DFT results

## ZrBr2I2 [P-1], tantalum dopant on a zirconium site, 1 out of 6
r2SCAN+D3(BJ) results
net spin magnetisation per cell: 1 μ_B
largest atomic spin magnetic moment: 0.637 μ_B

## C15 TaCr2, iron dopant on a tantalum site, 1 out of 8
DFT-PBEsol results
energy of substitution: 1.4 eV

## Zr-In-Sn compound ZrInSn [Cmcm], (001) surface plane, 4.2 Å thick
HSEsol results
computed energy gap: 0.0 eV

## Ca-La-Ir compound Ca2LaIr [Pnma], (100) surface plane, 11.3 Å thick
HSE12s results
electronic DOS in a window of about ±0.2 eV centered on the Fermi energy: 0.865 states/eV per atom

## Hf4TiN5 [I4/m], (100) surface, 10.6 Å film
MS1 results
electronic DOS in a window of about ±0.2 eV centered on the Fermi energy: 0.378 states/eV per atom

## Ti2Co2Al [P4/mbm], (100) surface, 13.5 Å film
DFT-PBEsol results
electronic DOS in a window of about ±0.2 eV centered on the Fermi energy: 0.680 states/eV per atom

## silver fluoride (Ag3F8) [P21/c], mercury dopant on a silver site (site 1 of 2), 8.33% Hg substitution
DFT-PBEsol results
lattice constant a: 5.039 Å
unit-cell parameter b: 11.38 Å
lattice parameter c: 7.573 Å
⟨dNN⟩ (dopant site, 4-fold coordination): 2.246 Å
relative change in volume per atom: 0.545 %

## YAgHfS4 [Imma], Ta substituting for Hf, 25% Ta
DFT-r2SCAN results
computed widest band gap in the vicinity of the Fermi level: 0.628 eV
computed energy of the lowest unoccupied state relative to the highest occupied state: 0.000 eV

## lanthanum gold oxide (LaAuO3) [P21/m], cobalt dopant on a gold site, 1 out of 6
DFT-PBEsol results
computed energy of the lowest unoccupied state relative to the highest occupied state: 0.425 eV

## ordered K0.2Na0.8I [Immm], (100) surface plane, 6.9 Å thick
r2SCAN+D3(BJ)-ATM results
IP: 5.5 eV

## Sr2YTaO6 [P21/c], (010) surface, 8.8 Å film
HISS+SOC results
CBM depth below vacuum: 1.5 eV

## Mg-Sn compound Mg4Sn3 [Immm], (100) surface plane, 8.1 Å thick
DFT-HSE06 results
remark: doubtful: it includes the strain energy of another functional's geometry
E_surf: 0.6 J/m^2

## Zn-Al compound Zn7Al [I4/mmm], (100) surface plane, 3.9 Å thick
HISS results
electronic DOS in a window of about ±0.2 eV centered on the Fermi energy: 0.361 states/eV per atom

## VTeI [P21/m]
HSE06+D3 results
lattice constant a: 6.537 Å
unit-cell parameter b: 3.930 Å
lattice parameter c: 6.806 Å
density: 5.803 g/cc
mean nearest-neighbour distance: 2.692 Å
lattice parameter β (conventional cell): 90.65 degrees

## Fe-Co-Pd compound Fe7Co5Pd2 [P4/mmm]
SevenNet-0 (machine-learned potential) results
elastic constant C44: 73.09 GPa
isotropic Poisson ratio (VRH): 0.347

## In3Al5N6P2 [P3m1], neutral indium self-interstitial, 64-site supercell, all Δμ = 0 relative to the elemental phases
DFT-HSE06 results
remark: doubtful: it includes the strain energy of another functional's geometry
defect formation enthalpy ΔHf: 4.9 eV

## Zr-Rh-Ga compound Zr3RhGa5 [P31m], neutral gallium on the zirconium site, supercell size: 27 atoms
optPBE-vdW results
electronic DOS in a window of about ±0.4 eV centered on the Fermi energy: 0.440 states/eV per atom

## zinc zirconium fluoride (Zn2ZrF8) [C2/m], (100) surface plane, 9.4 Å thick
DFT-HSE06 results
CBM depth below vacuum: 2.7 eV

## Ba-Ag-Zn compound BaAgZn2 [R3m], (11-20) surface plane, 9.0 Å thick
HISS results
remark: doubtful: it includes the strain energy of another functional's geometry
E_surf: 0.7 J/m^2

## D019 WCo3, tin dopant on a cobalt site, 1 out of 18
r2SCAN+rVV10 results
electronic DOS in a window of about ±0.4 eV centered on the Fermi energy: 0.641 states/eV per atom
near-EF spin polarization: 8.94 %
net spin magnetisation per cell: 9.004 μ_B
largest atomic spin magnetic moment: 1.077 μ_B

## niobium chromium nitride (Nb4CrN5) [I4/m]
OFR2 results
remark: doubtful: it includes the strain energy of another functional's geometry
formation energy per atom: -1.1 eV atom⁻¹

## tin silicide (Sn5Si7) [Pmm2], neutral silicon vacancy (site 3 of 7), supercell size: 24 atoms
DFT (LDA) results
computed energy of the lowest unoccupied state relative to the highest occupied state: 0.000 eV

## Ti-V-Cr-Mn compound TiVCrMn [P4mm], tungsten dopant on a manganese site, 1 out of 8
DFT-HSE06 results
energy of substitution: -0.6 eV

## CdIn2S2Se2 [C2], tellurium dopant on a sulfur site, 1 out of 10
r2SCAN-L results
remark: doubtful: it includes the strain energy of another functional's geometry
energy of substitution: 0.6 eV

## InGaSe3 [P21/m], sheet, 4 layers
GAM results
computed minimum direct band gap: 1.188 eV

## Ca2Ag3AuSi2S8 [P2]
SCAN+rVV10 results
remark: doubtful: it includes the strain energy of another functional's geometry
mixing enthalpy with respect to I222 CaAu2SiS4 and I222 CaAg2SiS4: 3.883 meV atom⁻¹

## bismuth chromium fluoride (BiCrF6) [R-3], neutral chromium vacancy, supercell size: 32 atoms
DFT-r2SCAN results
net spin magnetisation per cell: 6 μ_B
largest atomic spin magnetic moment: 2.505 μ_B

## Cr2TiHf2N5 [R-3m], neutral Cr-on-Ti antisite, 40-atom cell
r2SCAN+rVV10 results
electronic DOS in a window of about ±0.4 eV centered on the Fermi energy: 0.294 states/eV per atom
near-EF spin polarization: -3.65 %
largest atomic spin magnetic moment: 2.506 μ_B

## sodium silver carbide (NaAgC2) [P4/mmm]
DFT-r2SCAN results
hole conductivity effective mass (directional harmonic mean): 0.894 m_e

## CsCdInP2 [C2/m], (100) surface, 20.5 Å film
r2SCAN+SOC results
E_surf: 0.3 J/m^2

## Rh-Pt compound Rh5Pt7 [C2/m], aluminum dopant on a platinum site (next to 6 Pt and 6 Rh), 1 out of 21
HSEsol results
electronic DOS in a window of about ±0.4 eV centered on the Fermi energy: 0.961 states/eV per atom

## HgSbTeI [Cm], gallium dopant on a mercury site, 1 out of 6
DFT-r2SCAN results
lattice constant a: 12.16 Å
unit-cell parameter b: 4.447 Å
lattice parameter c: 5.358 Å
⟨dNN⟩ (dopant site, 2-fold coordination): 2.685 Å
relative change in volume per atom: -1.215 %